{"compound": "interstitial N near the interface of SiO2 on Si3N4", "system": "5.6 Å into the amorphous SiO2 from interface 1, bonded to 1 O + 1 Si at charge 0, bonded to 1 O + 2 Si at charge -1", "method": "r2SCAN", "remark": "one site in one model; the same calculation in HSE06 missed its lab check", "transition level above valence band of amorphous Si3N4 (0/-1) [eV]": 1.91}